Simulation summary

r²SCAN+rVV10 predicts that a short-circuited metal/insulator/metal stack of monoclinic P21/c Hf₀.₅Zr₀.₅O₂(001) with O-terminated RuO₂(100) contacts on both sides (8 cation planes thick, ordered alloy, clamped to the polar phase's lattice, twofold axis a along the polar phase's long axis, rutile RuO2 strained to fit the film, abrupt single-domain model, planes counted from an interface, mean of both sides) (remark: not checked against measurements) has a DOS at the Fermi level in cation layer 1 of 0.038 per eV per cation, a DOS at the Fermi level in cation layer 2 of 0.0016 per eV per cation, a DOS at the Fermi level in cation layer 3 of 0.00018 per eV per cation and a DOS at the Fermi level in cation layer 4 of 1.2e-05 per eV per cation.